Calculated properties

With ωB97X-D3(BJ), we obtain for the insertion reaction BCl3 + GeH2 → BCl2GeH2Cl in the gas phase a Hirshfeld charge on B in the product of 0.08 e and a Hirshfeld charge on Ge in the product of 0.27 e.